Calculated properties

According to vdW-DF2, Ir3Mn (Cmcm, #63) (remark: doubtful: it includes the strain energy of another functional's geometry) has an energy of formation of 0.03 eV per atom.